PBEsol gives rhombohedral CdTe7Zn6 (#160) a mean atomic volume of 28.8 Å³ per atom. AK13 gives tetragonal B2NP (#115) a hole effective mass (harmonic mean over directions) of 0.323 m₀. EAM (force field) gives cubic CuPd6Pt (#225) a bulk modulus B of 185 GPa. PET-OMAD-S (machine-learned potential) predicts that rhombohedral Pb3Se2Te2Zn (#166) has a wavenumber of the lowest-lying optical phonon at the Brillouin zone centre (negative if imaginary) of 31.73 1/cm. HSE06 gives rhombohedral CuGaLaPd (#160) a density of states within about 0.2 eV of the Fermi energy of 0.574 states/eV per atom and an average Fermi velocity of 5.154 10⁵ m/s. r2SCAN+D3(BJ)-ATM+SOC gives tetragonal Al6As3P2Sb (#115) (remark: doubtful) a conduction-band effective mass of 0.35 m₀. r2SCAN+D3(BJ)-ATM gives orthorhombic LaScO3 (Pnma) (+1.2% uniaxial strain along [010]) a static ε_r of 30.0. As measured, unstrained LaScO3 (Pnma) has a static permittivity of 30 (298 K). HSE06 gives CuSbSn (P4/nmm) (remark: doubtful: it includes the strain energy of another functional's geometry) a formation energy per atom of 0.09 eV atom⁻¹. r2SCAN+D3(BJ)-ATM predicts that monoclinic As2BIn4PSb2 (#8) (-1.6% equibiaxial strain in (001)) has a mean atomic volume of 26.0 Å³ per atom. GW (G0W0 from r2SCAN) predicts that monoclinic As3Cd3S2Sc3Se (#8) has a computed band gap of 2.26 eV. HSE06 predicts that cubic AlCa3O (#221) has a density of states within about 0.2 eV of the Fermi energy of 0.530 states/eV per atom. PBEsol gives rhombohedral AgSScSe (#160) a bulk modulus B of 74 GPa.